DFT results

- Br₂₄Cs₈HgPb₇ in #2: a fit to the RPA's screening (on r2SCAN's bands) range-separation parameter 1.10 Å⁻¹